Calculated properties

With MACE-MPA-0 (machine-learned potential), we obtain for the (001) surface of orthorhombic PtSi [Pnma] (11.9 Å film) a specific surface energy of 1.39 J m-2.
Calculations on a (0001)-oriented hexagonal Ti3Se4 surface [P63/m, No. 176] (7.1 Å thick film) with SevenNet-l3i5 (machine-learned potential) yield a specific surface energy of 0.68 J m-2.